N vacancy with added O near the interface of SiO2 on the polar faces of GaN, 1.3 Å into the GaN from interface 1, the Ga face, (0001), of GaN against SiO2; HSE06 (remark: one site in one model; this method missed its lab check); isotropic Ga-69 hyperfine coupling of the atom with the most spin (charge state 0) 4398.0 MHz
near-interface H interstitial at Al2O3 on Al0.25Ga0.75N(0001), 1.2 Å into the amorphous Al2O3 from interface 1, the Ga face, (0001), of Al0.25Ga0.75N against Al2O3, bonded to 1 O at charge +1, bonded to 1 Al at charge -1; HSE06 (remark: one site in one model; the H stays a proton, with its electrons on the stack's own atoms; this method missed its lab check); isotropic Ga-69 hyperfine coupling of the atom with the most spin (charge state 0) 3655.8 MHz
V_N defect in the interface region of Al2O3 on GaN(0001), 3.5 Å into the GaN from interface 2, the N face, (000-1), of GaN against Al2O3, at a site bonded to 4 Ga; HSE06 (remark: one site in one model; this method missed its lab check); isotropic Ga-69 hyperfine coupling of the atom with the most spin (charge state +2) 129.9 MHz
an O vacancy with added H near the interface of amorphous HfO2 on amorphous InGa3Zn2O8, 0.7 Å into the amorphous InGa3Zn2O8 from interface 1; HSE06 (remark: one site in one model; the passivant doesn't stay bonded at the defect; this method missed its lab check); isotropic Ga-69 hyperfine coupling of the atom with the most spin (charge state +2) 1009.3 MHz